Computed values

When Mn3IrRhSe8 (manganese iridium rhodium selenide) (Cm) (at 4 GPa) is calculated with DFT-LDA (remark: not the ground state), the net magnetic moment is 0.49 μB per atom.